Computed values

ordered Ga0.75Al0.25P [Cm], +2% biaxial strain in the (010) plane by MS2 (remark: doubtful) → m_e* 0.35 m0